{"compound": "Cl|Si1Ge2Si1|H at +3% strain with 19×10¹² electrons per cm²", "method": "Our DFT code (LDA, charged gate)", "Stark shift of the gap [meV]": -8, "gate voltage [V]": 0.706, "capacitance-equivalent thickness [nm]": 1.74}
{"compound": "H|Si2Ge4|H at −2.8% strain with 8×10¹² holes per cm²", "method": "DFT (r2SCAN)", "Stark shift of the gap [meV]": -204}
{"compound": "H|Si1Ge2Si1|CH3 at +1.9% strain with 21×10¹² electrons per cm²", "method": "Quantum ESPRESSO (PBE, charged gate)", "Stark shift of the gap [meV]": -27, "gate voltage [V]": 2.56, "capacitance-equivalent thickness [nm]": 1.74}
{"compound": "1% compressively strained H/Ge4Si1/H film with a sheet hole concentration of 5 × 10¹² cm⁻²", "method": "VASP (PBE, rigid bands)", "Stark shift of the gap [meV]": 26, "gate voltage [V]": 0.0889, "capacitance-equivalent thickness [nm]": 1.89}
{"compound": "Br|Si5|H at +2.1% strain with 4×10¹² holes per cm²", "method": "Our DFT code (LDA, rigid bands)", "Stark shift of the gap [meV]": 21, "gate voltage [V]": -1.36, "capacitance-equivalent thickness [nm]": 1.71}
{"compound": "electron-doped Br/Si3/H (n = 12×10¹² cm⁻²)", "method": "DFT (r2SCAN)", "Stark shift of the gap [meV]": 31, "capacitance-equivalent thickness [nm]": 1.46}
{"compound": "CN|Ge2Si3|CH3 with 12×10¹² electrons per cm²", "method": "Our DFT code (LDA, rigid bands)", "Stark shift of the gap [meV]": 147, "gate voltage [V]": -3.15, "capacitance-equivalent thickness [nm]": 1.88}
{"compound": "p-type F/Ge1Si4/CN (sheet carrier density 2e13 cm⁻², strain +2%)", "method": "Quantum ESPRESSO (PBE, charged gate)", "Stark shift of the gap [meV]": 148, "capacitance-equivalent thickness [nm]": 1.75}
{"compound": "CN–Si1Ge1–H film with an n-type carrier density of 15×10¹²/cm²", "method": "DFT (r2SCAN)", "Stark shift of the gap [meV]": -53, "gate voltage [V]": -1.85, "capacitance-equivalent thickness [nm]": 1.71}
{"compound": "Br/Ge1Si1/CH3 at an electron density of 1.2×10¹³ cm⁻²", "method": "Our DFT code (LDA, rigid bands)", "Stark shift of the gap [meV]": 51, "capacitance-equivalent thickness [nm]": 1.49}
{"compound": "1.5% tensile-strained F/Si3/methyl film doped with 1.7×10¹³ holes/cm²", "method": "VASP (PBE, rigid bands)", "Stark shift of the gap [meV]": 16}
{"compound": "Br|Si4|Cl at −1% strain with 22×10¹² holes per cm²", "method": "DFT (r2SCAN)", "Stark shift of the gap [meV]": -32, "gate voltage [V]": -2.27, "capacitance-equivalent thickness [nm]": 1.41}